exit-channel complex of the gas-phase RuOF$_4$ + Al(CH$_3$)$_2$Cl → RuOClF$_3$ + Al(CH$_3$)$_2$F ligand exchange, singlet by ωB97X-D3(BJ) → Al-F internuclear distance for the bond formed in going from reactants to products 1.82 Å, Mayer bond order of the Al–F bond formed in the reaction 0.55
α-aluminium oxide (R$\bar{3}$c), N$_{\mathrm{O}}$-Mg$_{\mathrm{Al}}$ associate, in its lowest form at each charge by hybrid DFT (HSE06) (remark: the supercell may bias an open shell's anisotropy; not checked against measurements) → ε(+1/0) − E$_{VBM}$ at ΔV/V = -1.5% (hydrostatic) 1.588 eV, ε(+1/0) − E$_{VBM}$ at ΔV/V = +1.5% (hydrostatic) 1.648 eV, defect level E(+1/0) − E$_v$, (001) biaxial strain of -2% 1.378 eV, defect level E(+1/0) − E$_v$, (001) biaxial strain of +2% 1.643 eV, (+1/0) charge transition level above the VBM at -1% strain under uniaxial stress along [100], most favorable defect orientation 1.586 eV, (+1/0) charge transition level above the VBM at +1% strain under uniaxial stress along [100], most favorable defect orientation 1.637 eV
m-hafnium dioxide, F$_{\mathrm{i}}$-La$_{\mathrm{Hf}}$ associate, charge -2, atom: F with 3 Hf at 2.21 to 2.83 Å, 7 O at 2.35 to 2.72 Å and 1 La at 2.47 Å, part of the defect by PBEsol ΔSCF on r2SCAN geometries (remark: such values missed their lab check, which had only other elements) → F 1s core-level binding energy shift relative to substitutional F on the O site in charge state +1 -2.00 eV
amorphous oxide of In and Zn in the atomic ratio 1:2, O atom (bonded to 1 In and 3 Zn; 3.29 Å from the defect) at an O vacancy (charge 0; the missing O was bonded to 1 In and 3 Zn; nearest metals Zn at 1.5 Å, Zn at 1.7 Å, Zn at 1.8 Å, In at 2.8 Å and In at 2.9 Å) by DFT (r2SCAN) (remark: not checked against measurements; a learned potential made the glass; with the core hole its sign may differ) → ΔE$_B$(O 1s, initial state) with respect to the pristine-film O average 0.45 eV, initial-state O 1s core-level binding energy shift relative to the same atom in the defect-free structure 0.00 eV
BH/Rh(100), 1.16 nm² cell by rev-vdW-DF2 → φ (coverage 16.3 nm⁻²) 5.22 eV, average QTAIM (Bader) charge per adsorbate at 16.3 nm⁻² 0.17 e, φ (coverage 21.5 nm⁻²) 4.37 eV, average QTAIM (Bader) charge per adsorbate at 21.5 nm⁻² 0.14 e, φ (coverage 23.2 nm⁻²) 4.27 eV, average QTAIM (Bader) charge per adsorbate at 23.2 nm⁻² 0.13 e
S/4H-SiC(11$\bar{2}$0) at 7.5 S per nm², starting from the bare surface, 1.07 nm² cell by r2SCAN+rVV10 (remark: this method missed its lab check on level shifts) → vacuum level shift relative to the unmodified surface, referenced to the electrostatic potential deep in the slab 0.29 eV
diamond cubic Si (Fd-3m), interstitial Si, net spin 1 μB at charge +1 and 0 μB at charge 0, in a metastable form at charge +1 by DD-r2SCAN (remark: one charge is never the lowest (negative U)) → total mass-weighted distortion ΔQ (+1/0) 5.58 amu^½ Å, maximum atomic displacement between charge states +1 and 0 0.86 Å
amorphous oxide of Ga and Zn in the atomic ratio 1:1, O atom (neighbours Ga at 1.88 Å (which has 5 O), Zn at 1.91 Å (4 O), Zn at 1.98 Å (5 O), Zn at 2.34 Å (5 O)), defect-free, quenched sample 4, 1 eV broadening, energy scale calibrated to ZnO's measured peak by LAK with a full core hole on r2SCAN geometries (remark: not checked against measurements; a learned potential made the glass) → σ$_{peak}$ (O K-edge absorption, 1st of 2 peaks) 1.07 Mb, oxygen K-edge photoabsorption cross section at peak 2 of 2 0.85 Mb
amorphous InGaZnO4 with 6.9 OH per nm², band of the umbrella of CH3 bonded to Al (one mode per cell) at the reacting site before the step O-AlMe(OiPr)* + H2O → O-Al(OH)(OiPr)* + CH4 (earlier: AlMe2(OiPr) monomer binds at O-H and loses Me as CH4), 1.2 nm² cell by rev-vdW-DF2 (remark: such values missed their lab check in r2SCAN+rVV10; one small patch, and a learned potential made the glass) → harm. freq. 1182 cm^-1
β-Si3N4(0001) with 6.0 OH and 6.0 NH per nm², etch step (*N)2(*NH)Si(OH) + H2O(g) + H2O(g) → (*N)2Si(OH)2···*NH2 + H2O(g) (H2O adding across the Si-N back bond (to *NH), with a second H2O as the proton's relay), 1.50 nm² cell by rev-vdW-DF2//r2SCAN+rVV10 (remark: r2SCAN+rVV10 missed its lab check on barriers; a higher saddle may lie on the way; the surface is metastable, as it has a lower form) → activation energy E$_a$ with respect to the adsorbed reactant state 2.80 eV, saddle-point energy relative to the separated-reactant asymptote 1.61 eV, reverse barrier from the adsorbed products 1.16 eV
Sn_i in a-C:H with 36 at.% H, charge 0, mean over cells' lowest sites by DD-PBE0 on r2SCAN geometries (remark: not checked against measurements; the glass is a bond-switching model) → solution energy relative to a free Sn atom -1.47 eV
amorphous oxide of In and Zn in the atomic ratio 1:5, O atom (bonded to 1 In and 3 Zn at 1.96 to 2.16 Å), defect-free, quenched sample 3 by LAK on r2SCAN geometries (remark: such values missed their lab check; a learned potential made the glass) → ¹⁷O QCC (C_Q) -2.15 MHz